Simulation summary

formula & space group & method & remark & mixing energy relative to Mg$_{2}$Si and Cd$_{2}$Si in the Fm$\bar{3}$m structure [meV atom⁻¹] \\
\hline
Mg3Cd5Si4 & P-43m & WC & doubtful: it includes the strain energy of another functional's geometry & -26.13 \\